An In atom (bonded to 6 O; 2.76 Å from the defect) at interstitial H (charge -1; as a hydroxyl; nearest metals In at 2.6 Å, In at 2.8 Å, In at 2.8 Å, In at 2.9 Å and Ga at 3.0 Å) in amorphous In-Ga oxide (In:Ga = 3:1) was studied in r²SCAN (remark: not checked against measurements; a learned potential made the glass; the structure isn't a minimum in HSE06; it may ionize in a larger cell; metals trap two of the electrons, and in HSE06 such forms are almost never as stable as charge +1; includes a lasting rearrangement of the glass; without the cell's charged background, about 0.2 eV higher per unit of positive charge; with the core hole its sign may differ), where its In 1s binding energy shift in the initial-state approximation, relative to the In mean in the pristine film equals 0.22 eV and its In 1s BE shift (initial state only, same atom, defective minus pristine) equals 0.05 eV. A Zn atom (bonded to 4 O; 3.88 Å from the defect) at an O vacancy (charge +2; the missing O was bonded to 3 In; nearest metals In at 2.1 Å, In at 2.2 Å, In at 2.2 Å, Zn at 3.0 Å and In at 3.2 Å) in amorphous form of InGaZnO4 was studied in r²SCAN (remark: not checked against measurements; a learned potential made the glass; without the cell's charged background, about 0.2 eV higher per unit of positive charge; with the core hole its sign may differ), where its Zn 1s binding energy shift in the initial-state approximation, relative to the Zn mean in the pristine film equals 0.42 eV and its Zn 1s BE shift (initial state only, same atom, defective minus pristine) equals -0.07 eV. Within transition-state theory on RPBE//r2SCAN+rVV10, the reaction AsH3(g) + Cl* → AsH2* + HCl(g) (exchange with a surface group; the two bonds swap partners) at a surface Si atom on Cl-terminated Si(001)-(2×1) (calculated in a cell of 2.36 square nanometers) (remark: not checked against measurements) is found to have a base-10 logarithm of the forward reaction rate (s⁻¹ per vacant site) for the gaseous reactant at 1 Torr and 400 °C of -12.3, a base-10 logarithm of the forward reaction rate (s⁻¹ per vacant site) for the gaseous reactant at 1 Torr and 600 °C of -8.8, a base-10 logarithm of the forward reaction rate (s⁻¹ per vacant site) for the gaseous reactant at 1 Torr and 800 °C of -6.6 and a base-10 logarithm of the forward reaction rate (s⁻¹ per vacant site) for the gaseous reactant at 1 Torr and 1000 °C of -5.0. the reaction Rh(EtCp)(chd)* → Rh(EtCp)* + chd* on Rh(111) (chd: 1,3-cyclohexadiene) was studied in r2SCAN+rVV10//rev-vdW-DF2 (remark: the same calculation in rev-vdW-DF2 missed its lab check; a much lower path may exist; DFT didn't follow the whole path; the slab's lower magnetic state isn't used), where its transition-state energy relative to the adsorbed reactant equals 2.16 eV and its transition-state energy relative to the gas-phase reactant equals 0.25 eV. Within r2SCAN with spin–orbit coupling, D022 HfGa3 [I4/mmm] (remark: not checked against measurements) is found to have a ρλ along the a axis at constant λ of 14.6 ×10⁻¹⁶ Ω m², a product of bulk resistivity and electron mean free path for current along c, with constant mean free path of 16.3 ×10⁻¹⁶ Ω m² and a ρλ averaged over directions at constant λ of 15.1 ×10⁻¹⁶ Ω m². Within PBE0-D3(BJ)//ωB97X-D3(BJ), the gas-phase dissociative electron attachment e⁻ + Rh(Me-amd)(C2H4)2 → Rh(C2H4)2 + Me-amd⁻ (Me-amd: N,N'-dimethylacetamidinato) (remark: not checked against measurements) is found to have a thermochemical onset at 0 K of 1.56 eV. Within LAK on r2SCAN geometries, an O atom (bonded to 2 Ga and 1 Zn at 1.86 to 2.00 Å) in non-crystalline Ga-Zn oxide of metal composition Ga:Zn = 1:5 (non-defective cell, melt-quench realization 1) (remark: such values missed their lab check; a learned potential made the glass) is found to have a ¹⁷O quadrupolar coupling constant C_Q of 3.87 MHz. The reaction [C4H10N]* + MoCl5 → Cl* + [C4H10N]MoCl4 at a full inhibitor layer of butylamine (bound by BuNH2 → C4H10N* + ½ H2; 6.1 per nm²) on pristine W(110) (cell footprint 1.48 nm²) was studied in optB88-vdW//r2SCAN+rVV10 (remark: not checked against measurements; other bonds change too), where its final-state energy with products adsorbed, relative to reactants at infinite separation equals -0.07 eV and its reaction energy to the fully separated products, referenced to the separated reactants equals 0.50 eV. Nb on Cu's site in CuAl2 [I4/mcm] was studied in r2SCAN + defect scattering theory (remark: not checked against measurements), where its orientationally averaged specific residual resistivity (dilute limit) equals 20.2 μΩ cm per at.%, its a-axis residual resistivity per atomic percent in the dilute limit equals 21.0 μΩ cm per at.% and its dilute-limit defect resistivity per at.% for current along c equals 18.6 μΩ cm per at.%. The reaction GeH4 → GeH3* + H* on Ge(100)-(2×1) with H-Ge-Ge-H surface dimers (one H per dimer atom) (cell footprint 1.28 nm²) was studied in r2SCAN+rVV10 (remark: not checked against measurements), where its final-state energy with products adsorbed, relative to reactants at infinite separation equals -0.29 eV. Within r2SCAN+rVV10, the etch step *MoO2Cl + *Cl → MoO2Cl2(g) (the Mo is an adatom, and takes Cl from the terrace) on Mo(110) with 0.9 Cl per nm² on its terrace (1.12 nm² cell) (remark: not checked against measurements; a higher saddle may lie on the way) is found to have an activation energy barrier of 0.69 eV, a reverse reaction barrier with the products still adsorbed of 0.03 eV and an overall barrier height with desorption, max(Ej − Ei) for state j after state i of 6.08 eV. Within r²SCAN, B at an interstitial site (B_i) in B-tantalum pentoxide [C2/c, monoclinic] (remark: this charge state isn't settled) is found to have a minimum B–O interatomic distance in charge state -1 of 1.39 angstrom. Mo(CO)6 adsorbed on a full inhibitor layer of acetylacetone (enol) (bound by Hacac + OH* → C5H7O2* + H2O; 3.6 per nm²) on amorphous Al2O3 with 7.2 OH/nm² (cell footprint 1.11 nm²) was studied in transition-state theory on ωB97M-V//r2SCAN+rVV10 (remark: not checked against measurements; one patch of a glass that a learned potential made; the slab has a lower form; with estimated vibrations), where its Arrhenius E_des for intact molecular desorption at 250 °C equals 0.42 eV, its base-10 logarithm of the rate constant for desorption of the intact molecule in s⁻¹ at 150 °C equals 11.5, its base-10 logarithm of the rate constant for desorption of the intact molecule in s⁻¹ at 250 °C equals 12.4 and its base-10 logarithm of the rate constant for desorption of the intact molecule in s⁻¹ at 350 °C equals 13.0. Within ωB97X-D3(BJ), the gas-phase protolysis Ni(tmeda)Cl2 + HCOOH → Ni(tmeda)(HCOO)Cl + HCl (tmeda: tetramethylethylenediamine) is found to have an entropy of activation at 298 K and 1 bar relative to the separated reactants on the triplet path of -182.4 J/(mol K) and a zero-point vibrational energy (ZPVE) contribution to the enthalpy of activation from the isolated reactants on the triplet surface of -6.0 kJ/mol. breakdown of Ir(CH2CHCH2)(CH2CHCH) already adsorbed on iridium (211) into Ir(CH2CHCH2)* and CH2CHCH* was studied in rev-vdW-DF2 (remark: this method puts whole depositions too far uphill), where its surface reaction energy ΔE, each adsorbate in its own cell equals -0.39 eV. Within rev-vdW-DF2, the band of the symmetric N-H stretch of NH2 bonded to Si (one mode per cell) at the reacting site before the step N-HfCl3* + NH3 → N-HfCl2(NH2)* + HCl (earlier: HfCl4 binds at N-H and loses Cl as HCl) on β-Si3N4(0001) with 6.0 NH2 and 6.0 NH per nm² (1.5 nm² cell) (remark: such values missed their lab check in r2SCAN+rVV10) is found to have a harmonic frequency of 3438 1/cm.